Computed values

An O atom (of a hydroxyl; neighbours Zn at 1.97 Å (which has 4 O), In at 2.14 Å (5 O), In at 2.55 Å (6 O); H at 0.974 Å; 0.97 Å from the defect) at interstitial H (charge +1; as a hydroxyl; nearest metals Zn at 2.3 Å, Ga at 2.6 Å, In at 2.6 Å, In at 2.7 Å and Ga at 2.9 Å) in a-In–Ga–Zn–O with cation ratio In:Ga:Zn = 2:3:1 (broadened by 1 eV, energy scale aligned to the experimental peak of ZnO) was studied in r²SCAN with a full core hole (remark: not checked against measurements; a learned potential made the glass), where its maximum cross-section σ_max of the 1st of 4 O K-edge absorption peaks equals 1.16 Mb, its O K-edge absorption cross section at the 2nd of 4 peaks equals 1.17 Mb, its O K-edge absorption cross section at the 3rd of 4 peaks equals 0.51 Mb and its σ_peak (O K-edge, peak 4 of 4) equals 0.49 Mb.

Within r²SCAN with a full core hole, an O atom (neighbours Ga at 1.84 Å (which has 4 O), Zn at 1.96 Å (4 O), In at 2.16 Å (5 O), Zn at 2.18 Å (5 O)) in low-density amorphous InGaZnO4 (5.53 g/cm³) (quenched structure 6, no defects, broadening of 1 eV, energy axis shifted so the ZnO peak matches experiment) (remark: not checked against measurements; a learned potential made the glass) is found to have a maximum cross-section σ_max of the 1st of 2 O K-edge absorption peaks of 1.21 Mb and an O K-edge absorption cross section at the 2nd of 2 peaks of 0.43 Mb.

An O atom (neighbours Ga at 1.88 Å (which has 4 O), Zn at 1.95 Å (4 O), Zn at 1.99 Å (4 O), Zn at 2.01 Å (5 O)) in amorphous Ga-Zn oxide (Ga:Zn = 1:5) (defect-free, quenched sample 3, 1 eV broadening, energy scale calibrated to ZnO's measured peak) was studied in LAK with a full core hole on r²SCAN geometries (remark: not checked against measurements; a learned potential made the glass), where its maximum cross-section σ_max of the 1st of 3 O K-edge absorption peaks equals 0.91 Mb, its O K-edge absorption cross section at the 2nd of 3 peaks equals 0.97 Mb and its O K-edge absorption cross section at the 3rd of 3 peaks equals 0.50 Mb.

Within r²SCAN with half a core hole, an O atom (neighbours Ga at 1.84 Å (which has 4 O), Zn at 1.92 Å (4 O), In at 2.26 Å (5 O)) in a-In–Ga–Zn–O with cation ratio In:Ga:Zn = 1:4:1 (quenched structure 5, no defects, broadening of 1 eV, energy axis shifted so the ZnO peak matches experiment) (remark: not checked against measurements; a learned potential made the glass) is found to have a maximum cross-section σ_max of the 1st of 2 O K-edge absorption peaks of 1.16 Mb and an O K-edge absorption cross section at the 2nd of 2 peaks of 0.55 Mb.

Within LAK with a full core hole on r²SCAN geometries, an O atom (neighbours Ga at 1.84 Å (which has 4 O), In at 2.17 Å (6 O), In at 2.19 Å (6 O)) in a-In–Ga–Zn–O with cation ratio In:Ga:Zn = 3:1:1 (quenched structure 8, no defects, broadening of 1 eV, energy axis shifted so the ZnO peak matches experiment) (remark: not checked against measurements; a learned potential made the glass) is found to have a maximum cross-section σ_max of the 1st of 2 O K-edge absorption peaks of 1.25 Mb and an O K-edge absorption cross section at the 2nd of 2 peaks of 0.85 Mb.

An O atom (of a hydroxyl; neighbours Zn at 2.06 Å (which has 4 O), In at 2.16 Å (5 O), In at 2.30 Å (6 O); H at 1.019 Å; 1.02 Å from the defect) at interstitial H (charge +1; as a hydroxyl; nearest metals Zn at 2.3 Å, Zn at 2.4 Å, In at 2.6 Å, In at 2.8 Å and In at 2.9 Å) in In-Zn-O in the amorphous phase (In:Zn at. ratio 1:3) (broadened by 1 eV, energy scale aligned to the experimental peak of ZnO) was studied in r²SCAN with a full core hole (remark: not checked against measurements; a learned potential made the glass), where its maximum cross-section σ_max of the 1st of 2 O K-edge absorption peaks equals 0.83 Mb and its O K-edge absorption cross section at the 2nd of 2 peaks equals 1.49 Mb.

Within r²SCAN with half a core hole, the mean spectrum of 8 random O atoms in a-In–Ga–Zn–O with cation ratio In:Ga:Zn = 1:3:2 (quenched structure 8, no defects, broadening of 1 eV, energy axis shifted so the ZnO peak matches experiment) (remark: not checked against measurements; a learned potential made the glass) is found to have a X-ray absorption cross section at the single peak of the oxygen K edge of 1.10 Mb.

An O atom (neighbours Ga at 1.79 Å (which has 4 O), Zn at 1.94 Å (5 O), Zn at 1.95 Å (4 O)) in Ga-Zn-O in the amorphous phase (Ga:Zn at. ratio 1:1) (quenched structure 2, no defects, broadening of 1 eV, energy axis shifted so the ZnO peak matches experiment) was studied in r²SCAN with half a core hole (remark: not checked against measurements; a learned potential made the glass), where its maximum cross-section σ_max of the 1st of 3 O K-edge absorption peaks equals 1.12 Mb, its O K-edge absorption cross section at the 2nd of 3 peaks equals 1.09 Mb and its O K-edge absorption cross section at the 3rd of 3 peaks equals 0.49 Mb.

Within r²SCAN with half a core hole, an O atom (neighbours Ga at 1.86 Å (which has 4 O), Ga at 1.88 Å (4 O), Zn at 2.02 Å (4 O); 3.78 Å from the defect) at an O vacancy (charge 0; the missing O was bonded to 1 Ga and 2 Zn; nearest metals Zn at 1.4 Å, Ga at 1.5 Å, Zn at 2.2 Å, Ga at 3.2 Å and Ga at 3.5 Å) in Ga-Zn-O in the amorphous phase (Ga:Zn at. ratio 1:2) (broadened by 1 eV, energy scale aligned to the experimental peak of ZnO) (remark: not checked against measurements; a learned potential made the glass) is found to have a maximum cross-section σ_max of the 1st of 2 O K-edge absorption peaks of 1.14 Mb and an O K-edge absorption cross section at the 2nd of 2 peaks of 0.45 Mb.

Within r²SCAN with a full core hole, an O atom (neighbours In at 2.08 Å (which has 5 O), In at 2.12 Å (6 O), In at 2.15 Å (6 O), In at 2.18 Å (6 O)) in a-In–Ga–Zn–O with cation ratio In:Ga:Zn = 3:2:1 (quenched structure 8, no defects, broadening of 1 eV, energy axis shifted so the ZnO peak matches experiment) (remark: not checked against measurements; a learned potential made the glass) is found to have a maximum cross-section σ_max of the 1st of 3 O K-edge absorption peaks of 0.95 Mb, an O K-edge absorption cross section at the 2nd of 3 peaks of 0.86 Mb and an O K-edge absorption cross section at the 3rd of 3 peaks of 0.46 Mb.

An O atom (neighbours Ga at 1.83 Å (which has 4 O), Ga at 1.85 Å (4 O), Ga at 2.01 Å (5 O)) in amorphous-phase Ga2O3 (quenched structure 8, no defects, broadening of 1 eV, energy axis shifted so the ZnO peak matches experiment) was studied in LAK with a full core hole on r²SCAN geometries (remark: not checked against measurements; a learned potential made the glass), where its maximum cross-section σ_max of the 1st of 2 O K-edge absorption peaks equals 1.42 Mb and its O K-edge absorption cross section at the 2nd of 2 peaks equals 0.90 Mb.

Within r²SCAN with a full core hole, an O atom (neighbours Ga at 1.84 Å (which has 4 O), Ga at 1.85 Å (4 O), In at 2.20 Å (6 O)) in In-Ga-O in the amorphous phase (In:Ga at. ratio 1:1) (quenched structure 6, no defects, broadening of 1 eV, energy axis shifted so the ZnO peak matches experiment) (remark: not checked against measurements; a learned potential made the glass) is found to have a maximum cross-section σ_max of the 1st of 4 O K-edge absorption peaks of 1.00 Mb, an O K-edge absorption cross section at the 2nd of 4 peaks of 0.95 Mb, an O K-edge absorption cross section at the 3rd of 4 peaks of 1.04 Mb and a σ_peak (O K-edge, peak 4 of 4) of 0.38 Mb.

Within r²SCAN with half a core hole, an O atom (neighbours Zn at 2.07 Å (which has 3 O), Zn at 2.07 Å (4 O), Zn at 2.11 Å (5 O), Zn at 2.13 Å (5 O), Zn at 2.32 Å (5 O); 2.67 Å from the defect) at an O vacancy (charge 0; the missing O was bonded to 4 Zn; nearest metals Zn at 1.4 Å, Zn at 1.6 Å, Zn at 1.7 Å, Zn at 2.3 Å and Zn at 3.1 Å) in In-Zn-O in the amorphous phase (In:Zn at. ratio 1:2) (broadened by 1 eV, energy scale aligned to the experimental peak of ZnO) (remark: not checked against measurements; a learned potential made the glass) is found to have a maximum cross-section σ_max of the 1st of 4 O K-edge absorption peaks of 1.38 Mb, an O K-edge absorption cross section at the 2nd of 4 peaks of 0.91 Mb, an O K-edge absorption cross section at the 3rd of 4 peaks of 0.66 Mb and a σ_peak (O K-edge, peak 4 of 4) of 0.52 Mb.

Within LAK with a full core hole on r²SCAN geometries, an O atom (neighbours Ga at 1.86 Å (which has 3 O), In at 2.06 Å (5 O), In at 2.11 Å (5 O); 2.39 Å from the defect) at an O vacancy (charge 0; the missing O was bonded to 2 In and 1 Ga; nearest metals Ga at 1.6 Å, In at 1.9 Å, In at 2.6 Å, Ga at 3.1 Å and In at 3.6 Å) in amorphous In-Ga oxide (In:Ga = 2:1) (1 eV broadening, energy scale calibrated to ZnO's measured peak) (remark: not checked against measurements; a learned potential made the glass) is found to have a maximum cross-section σ_max of the 1st of 3 O K-edge absorption peaks of 0.76 Mb, an O K-edge absorption cross section at the 2nd of 3 peaks of 0.88 Mb and an O K-edge absorption cross section at the 3rd of 3 peaks of 0.39 Mb.

An O atom (neighbours Ga at 1.92 Å (which has 4 O), Zn at 1.94 Å (4 O), Zn at 2.00 Å (4 O), Zn at 2.16 Å (4 O)) in Ga-Zn-O in the amorphous phase (Ga:Zn at. ratio 2:1) (quenched structure 4, no defects, broadening of 1 eV, energy axis shifted so the ZnO peak matches experiment) was studied in r²SCAN with a full core hole (remark: not checked against measurements; a learned potential made the glass), where its maximum cross-section σ_max of the 1st of 4 O K-edge absorption peaks equals 1.21 Mb, its O K-edge absorption cross section at the 2nd of 4 peaks equals 0.72 Mb, its O K-edge absorption cross section at the 3rd of 4 peaks equals 0.55 Mb and its σ_peak (O K-edge, peak 4 of 4) equals 0.49 Mb.

An O atom (neighbours Zn at 1.97 Å (which has 4 O), In at 2.09 Å (4 O), In at 2.16 Å (6 O), Zn at 2.23 Å (4 O); 2.84 Å from the defect) at an O vacancy (charge 0; the missing O was bonded to 3 In; nearest metals In at 2.0 Å, In at 2.3 Å, In at 2.6 Å, Zn at 3.2 Å and Zn at 3.3 Å) in amorphous In-Zn oxide (In:Zn = 1:1) (1 eV broadening, energy scale calibrated to ZnO's measured peak) was studied in r²SCAN with half a core hole (remark: not checked against measurements; a learned potential made the glass; it may ionize in a larger cell), where its maximum cross-section σ_max of the 1st of 3 O K-edge absorption peaks equals 1.24 Mb, its O K-edge absorption cross section at the 2nd of 3 peaks equals 0.71 Mb and its O K-edge absorption cross section at the 3rd of 3 peaks equals 0.56 Mb.

Within r²SCAN with half a core hole, an O atom (neighbours Zn at 1.85 Å (which has 3 O), Ga at 1.96 Å (5 O), Zn at 1.98 Å (4 O), Zn at 2.10 Å (4 O); 3.27 Å from the defect) at an O vacancy (charge 0; the missing O was bonded to 4 Zn; nearest metals Zn at 1.6 Å, Zn at 1.8 Å, Zn at 1.9 Å, Zn at 2.6 Å and Ga at 3.5 Å) in amorphous In-Ga-Zn oxide (In:Ga:Zn = 1:3:6) (1 eV broadening, energy scale calibrated to ZnO's measured peak) (remark: not checked against measurements; a learned potential made the glass) is found to have a maximum cross-section σ_max of the 1st of 3 O K-edge absorption peaks of 0.86 Mb, an O K-edge absorption cross section at the 2nd of 3 peaks of 1.00 Mb and an O K-edge absorption cross section at the 3rd of 3 peaks of 0.71 Mb.

An O atom (neighbours Zn at 1.89 Å (which has 3 O), Ga at 1.90 Å (5 O), In at 2.12 Å (6 O)) in amorphous In-Ga-Zn oxide (In:Ga:Zn = 2:1:3) (defect-free, quenched sample 7, 1 eV broadening, energy scale calibrated to ZnO's measured peak) was studied in LAK with a full core hole on r²SCAN geometries (remark: not checked against measurements; a learned potential made the glass), where its maximum cross-section σ_max of the 1st of 4 O K-edge absorption peaks equals 1.10 Mb, its O K-edge absorption cross section at the 2nd of 4 peaks equals 0.63 Mb, its O K-edge absorption cross section at the 3rd of 4 peaks equals 0.78 Mb and its σ_peak (O K-edge, peak 4 of 4) equals 0.37 Mb.

Within LAK with a full core hole on r²SCAN geometries, an O atom (neighbours Zn at 1.93 Å (which has 4 O), In at 2.12 Å (6 O), In at 2.15 Å (6 O), Zn at 2.16 Å (5 O)) in amorphous In-Zn oxide (In:Zn = 5:1) (defect-free, quenched sample 7, 1 eV broadening, energy scale calibrated to ZnO's measured peak) (remark: not checked against measurements; a learned potential made the glass) is found to have a maximum cross-section σ_max of the 1st of 3 O K-edge absorption peaks of 0.93 Mb, an O K-edge absorption cross section at the 2nd of 3 peaks of 0.70 Mb and an O K-edge absorption cross section at the 3rd of 3 peaks of 0.71 Mb.

An O atom (neighbours Ga at 1.84 Å (which has 5 O), Ga at 1.85 Å (5 O), In at 2.17 Å (6 O)) in amorphous In-Ga oxide (In:Ga = 1:2) (defect-free, quenched sample 6, 1 eV broadening, energy scale calibrated to ZnO's measured peak) was studied in r²SCAN with half a core hole (remark: not checked against measurements; a learned potential made the glass), where its maximum cross-section σ_max of the 1st of 3 O K-edge absorption peaks equals 0.86 Mb, its O K-edge absorption cross section at the 2nd of 3 peaks equals 0.99 Mb and its O K-edge absorption cross section at the 3rd of 3 peaks equals 1.03 Mb.

An O atom (neighbours Ga at 1.85 Å (which has 4 O), Ga at 1.87 Å (5 O), Zn at 2.00 Å (4 O), Ga at 2.14 Å (5 O)) in a-In–Ga–Zn–O with cation ratio In:Ga:Zn = 1:2:1 (quenched structure 7, no defects, broadening of 1 eV, energy axis shifted so the ZnO peak matches experiment) was studied in r²SCAN with half a core hole (remark: not checked against measurements; a learned potential made the glass), where its maximum cross-section σ_max of the 1st of 3 O K-edge absorption peaks equals 1.17 Mb, its O K-edge absorption cross section at the 2nd of 3 peaks equals 1.35 Mb and its O K-edge absorption cross section at the 3rd of 3 peaks equals 0.65 Mb.

Within LAK with a full core hole on r²SCAN geometries, an O atom (neighbours Ga at 1.83 Å (which has 4 O), Zn at 2.00 Å (4 O), In at 2.11 Å (5 O); 2.72 Å from the defect) at an O vacancy (charge 0; the missing O was bonded to 2 In and 2 Zn; nearest metals Zn at 1.8 Å, In at 1.9 Å, Zn at 2.1 Å, In at 2.4 Å and Ga at 3.4 Å) in a-In–Ga–Zn–O with cation ratio In:Ga:Zn = 4:2:3 (broadened by 1 eV, energy scale aligned to the experimental peak of ZnO) (remark: not checked against measurements; a learned potential made the glass) is found to have a maximum cross-section σ_max of the 1st of 5 O K-edge absorption peaks of 0.70 Mb, an O K-edge absorption cross section at the 2nd of 5 peaks of 0.67 Mb, an O K-edge absorption cross section at the 3rd of 5 peaks of 0.63 Mb, a σ_peak (O K-edge, peak 4 of 5) of 0.57 Mb and a σ_peak (O K-edge, peak 5 of 5) of 0.44 Mb.